NbPtS2TeSe [P1], P1 order with 60% unlike pairs by LDA (remark: doubtful: it includes the strain energy of another functional's geometry) → relative energy vs. the P1 ordering with 80% heteroatomic pairs 2.280 meV per atom